Calculated properties

Crystal & Symmetry & Method & Result \\
\hline
Ir$_{2}$CaBa$_{7}$O$_{12}$ & R32, no. 155 & HSE & sizes of the largest moments within atomic spheres (Ir) 0.52 μB \\
Zr4PtN2 & Cmcm & r²SCAN & absorption of a small sphere in water (400 to 700 nm) 18 μm²/μm³; absorption of a small sphere in water (700 to 1350 nm) 4.9 μm²/μm³ \\